Simulation summary

A neutral Se vacancy in Sn2SeTe (space group R-3m) (28-atom cell) was studied in GGA-PBEsol (remark: doubtful), where its total magnetic moment per cell equals 0.071 μ_B. Within LDA, the neutral point defect V_{O} (next to 2 Cu) in CuO4Sn3 (space group P4mm, #99) (32-atom cell) is found to have a density of electronic states g(E) within roughly 0.4 eV on either side of the Fermi level of 0.179 states/eV per atom. A (110)-cut slab of mercury(II) sulfide (HgS) (about 12 Å thick) was studied in GGA-PBEsol, where its length of lattice vector a equals 4.168 Å, its unit-cell edge length b equals 5.894 Å, its average nearest-neighbor distance ⟨dNN⟩ equals 2.486 Å and its height difference Δz between the highest and lowest atoms equals 10.70 Å. Within LDA, a 2D slab of S5SeSn3 (space group Cm, #8) (2 layers) is found to have a calculated band gap of 1.0 eV. AlIn3Sb4 (space group Cm, #8) was studied in GGA-PBE, where its Voigt–Reuss–Hill shear modulus equals 21.00 GPa, its Hill Young's modulus EH equals 53.49 GPa, its Poisson's ratio (Hill) equals 0.273, its estimated Vickers hardness (empirical correlation) equals 3.172 GPa, its longitudinal wave speed cL in a polycrystal equals 3.626 km/s and its transverse wave speed cT in a polycrystalline solid equals 2.025 km/s. Within PET-OMat-S (machine-learned potential), MoO8Pb2W (space group I-4, #82) is found to have a compression modulus of 66 GPa. Within GGA-PBEsol, BST 50/50 (BaSrTi2O6) (space group P4mm, #99) is found to have a length of lattice vector a of 3.934 Å and a length of lattice vector c of 7.952 Å. HfSe8Ta2Zr (space group P2/m, #10) was studied in r2SCAN+D3(BJ), where its density of electronic states g(E) within roughly 0.4 eV on either side of the Fermi level equals 0.381 states/eV per atom. Mg3CoSi2O8 (space group Pmc21) was studied in SevenNet-0 (machine-learned potential), where its Voigt–Reuss–Hill shear modulus equals 54.37 GPa, its Hill Young's modulus EH equals 140.6 GPa, its frequency of the highest optical mode at Γ in the computed cell equals 930.1 cm⁻¹, its Poisson's ratio (Hill) equals 0.293, its longitudinal wave speed cL in a polycrystal equals 7.302 km/s and its transverse wave speed cT in a polycrystalline solid equals 3.951 km/s. A (110)-oriented surface of CoMo2Ni (space group Pmmm, #47) (4.3 Å film) was studied in GGA-PBEsol, where its density of electronic states g(E) within roughly 0.2 eV on either side of the Fermi level equals 1.324 states/eV per atom. Within r2SCAN+rVV10, C2TaV (space group P-6, #174) is found to have a formation energy of -0.1 eV per atom. Within optB86b-vdW, NbS2Se2W (space group P3m1, #156) is found to have a density of electronic states g(E) within roughly 0.4 eV on either side of the Fermi level of 0.386 states/eV per atom. Within GGA-PBE, a (010)-oriented surface of HfPdSi (space group Pnma, #62) (7.8 Å film) is found to have a workfunction of 4.4 eV. Within r²SCAN, the (001) surface of monoclinic ZrO2 (space group P21/c) (10.6 Å film) (remark: doubtful: a label or description may not fit the structure that was computed) is found to have an electron affinity of 3.1 eV. When ZrO2 (phase not stated) is measured, the electron affinity is 2.07 eV. A (11-20)-oriented surface of barium metaantimonate (BaSb2O6) (space group P-31m, #162) (8.1 Å film) was studied in GGA-PBE, where its electron affinity equals 4.8 eV. The neutral point defect V_{O} in Ge2N2O (space group Cmc2_1, #36) (30-atom cell, from the pure elements) was studied in MACE-MPA-0 (machine-learned potential), where its defect formation enthalpy ΔHf equals 3.7 eV.